Formula  Functional  Remark  Result
Co adatom on free-standing monolayer 2H-WS2  hybrid DFT (HSE06)  -  equilibrium charge state at midgap 1 e; largest stable q (signed) 1 e; lower end of the range of stable charges 0.00 e
B substituting for S in free-standing monolayer 1T-SnS2  hybrid DFT (HSE06)  a further charge may be stable  equilibrium charge state at midgap 1 e; largest stable q (signed) 2 e; lower end of the range of stable charges -1 e
Pb-for-Se substitution in a freestanding 2H-phase WSe2 monolayer  rev-vdW-DF2  -  equilibrium charge state at midgap 0.00 e
O_Se in free-standing monolayer Janus 2H-MoSSe  dielectric-dependent range-separated hybrid r²SCAN  -  equilibrium charge state at midgap 0.00 e; single stable charge state 0.00 e